Computed values

compound, symmetry, system, theory, remark, result
TlSe-type KInS2(1 0 1), "I4/mcm, No. 140", 12.6 Å film, HSE, -, mean nearest-neighbour (NN) spacing 2.633 Å; slab thickness d between the centres of the outermost atoms 11.22 Å; minimum distance between any two atoms 2.360 Å
SrReO3, "C2/m, No. 12", "niobium atom occupying a rhenium lattice site, 1 in 6", GGA-PBEsol, -, net spin magnetization integrated over the cell 2 μ_B; largest local magnetic moment (spin contribution) 0.550 μ_B
MgRu4FeGa2, "P4/mmm, No. 123", -, GGA-PBEsol, not the ground state, electronic density of states near the Fermi level (within about 0.4 eV) 0.831 states/eV per atom; degree of spin polarisation around EF 7.96 %; largest local magnetic moment (spin contribution) 2.345 μ_B
Au12AgIn3, Amm2, -, r²SCAN, -, cell parameter a 5.768 Å; b-axis length 9.696 Å; c 10.38 Å
BaSnNb2O8(1 0 0), "C2/m, No. 12", 9.0 Å film, r2SCAN+SOC, -, electron affinity 4.28 eV
Ir8SiO15, "P1, No. 1", far pair, r²SCAN, -, electronic density of states near the Fermi level (within about 0.4 eV) 0.567 states/eV per atom
PtTiNb2S8, P3m1, -, r2SCAN+D3(BJ), -, electronic density of states near the Fermi level (within about 0.4 eV) 0.350 states/eV per atom
Au4Ag3Cd2, "C2/m, No. 12", -, GGA-PBEsol, -, formation enthalpy -0.13 eV per atom
CaZn2Si2, "I4/mmm, No. 139", -, DFT-LDA, doubtful: it includes the strain energy of another functional's geometry, formation enthalpy -0.34 eV per atom
FeCo4Pt, "P6/mmm, No. 191", -, GGA-PBEsol, -, electronic density of states near the Fermi level (within about 0.2 eV) 0.812 states/eV per atom; degree of spin polarisation around EF -66.29 %; G_Hill 90.04 GPa; VRH-averaged elastic modulus E 239.3 GPa; C11 412.4 GPa; C12 169.1 GPa
AgGaSeS, "Pc, No. 7", -, HSE, -, formation enthalpy -0.61 eV per atom
V6MoAl, "Pm-3, No. 200", "neutral aluminum vacancy, 32-atom cell", r²SCAN, -, electronic density of states near the Fermi level (within about 0.4 eV) 1.179 states/eV per atom